Simulation summary

When c-BN(001) with a TaIr$_{3}$ overlayer is calculated with r2SCAN, the interfacial energy is 4.47 J/m^2.

We ran r2SCAN+rVV10 on Ir(001) on layered boron nitride-structured BN(0001) (remark: this method failed its lab check) and found that its separation work is 0.55 J/m^2, its W$_{adh}$ (upper limit 2 × metal surface energy) is 0.55 J/m^2 and its contact angle (CA) is 148 deg.

When a Be$_{3}$Zr electrode on a-SiO$_{2}$ is calculated with r2SCAN with HSE06 band edges (remark: a learned potential made the glass; doubtful), the hole Schottky barrier is 5.399 eV.

When Co occupying the Ti site at the junction of C49 TiSi$_{2}$(010) with Si(001) (1.69×10¹⁴ atoms/cm²) is calculated with HSE06 (remark: another sort of site lies lower; a lone dopant may differ; an idealized interface; the same calculation in r2SCAN failed its lab check), the Schottky barrier height for electrons is 0.60 eV and the Φ$_{Bp}$ is 0.55 eV.